First-principles data

| Crystal | System | Functional | Remark | Result |
|---|---|---|---|---|
| surface-hydroxylated m-HfO2(-111) (2.3 OH_t and 2.3 OH_br per nm²) | surface Hf atom (bonded to 6 O, and to O of the adsorbate; 1.6 Å below the adsorbate-free surface's top heavy atom) beside the adsorbed product of the step O-GaEt2* + H2O → O-GaEt(OH)* + C2H6 (earlier: GaEt3 binds at O-H and loses Et as C2H6), coverage 0.76 per nm² | PBEsol ΔSCF on r2SCAN+rVV10 geometries | its lab check passed, but had no case like this; its calibration, in a metal, may not carry over; the product may have lower forms; less sure for a transition metal in a compound | Hf 4f7/2 BE (vs. E_vac of the adsorbate-free surface, one-point calibration to experiment) 21.11 eV |
| amorphous Si2N2O terminated with 1.7 NH2, 3.4 OH and 3.4 NH per nm² | Hf atom (bonded to 4 I, and to O of the surface) of intact adsorbed HfI4, coverage 0.85 per nm² | r2SCAN ΔSCF on r2SCAN+rVV10 geometries | its lab check passed, but had no case like this; one small patch, and a learned potential made the glass; the surface is metastable, as it has a lower form; its calibration, in a metal, may not carry over; a bond of the surface opens; less sure for a transition metal in a compound | Hf 4f7/2 BE (vs. E_vac of the adsorbate-free surface, one-point calibration to experiment) 21.08 eV |
| clean Si0.5Ge0.5(100)-p(2×2) with buckled dimers | Hf atom (bonded to 4 N, and to 2 Ge of the surface) of intact adsorbed Hf(NMe2)4, coverage 0.82 per nm² | HSE06 ΔSCF on r2SCAN+rVV10 geometries | its lab check passed, but had no case like this; one random arrangement of the alloy; its calibration, in a metal, may not carry over; a bond of the surface opens; less sure, as electrons probably drifted into a level that the hole pulls down; less sure for a transition metal in a compound | Hf 4f7/2 BE (vs. E_vac of the adsorbate-free surface, one-point calibration to experiment) 20.81 eV |
| SiO2(101) (α-cristobalite, 4.9 NH2 nm⁻²) | Hf atom (bonded to 4 Cl, and to N and O of the surface) of intact adsorbed HfCl4, coverage 0.61 per nm² | PBEsol ΔSCF on r2SCAN+rVV10 geometries | its lab check passed, but had no case like this; one of several forms of this termination; the surface is metastable, as it has a lower form; its calibration, in a metal, may not carry over; less sure for a transition metal in a compound | Hf 4f7/2 BE (vs. E_vac of the adsorbate-free surface, one-point calibration to experiment) 21.41 eV |
| pristine Pt(111) | Hf atom (bonded to 4 Cl, and to 2 Pt of the surface) of intact adsorbed HfCl4, coverage 0.94 per nm² | r2SCAN ΔSCF on r2SCAN+rVV10 geometries | its lab check passed, but had no case like this; its calibration, in a metal, may not carry over; less sure for a transition metal in a compound | Hf 4f7/2 core-level binding energy relative to EF (calibrated against one experimental peak) 15.83 eV |